r2SCANh gives BaSrAl4O8 [P1, #1] (remark: doubtful: the cell and its end members may not have kept one structure) an enthalpy of mixing ΔH_mix from the C2 end members SrAl2O4 and BaAl2O4 of 6.169 meV/atom.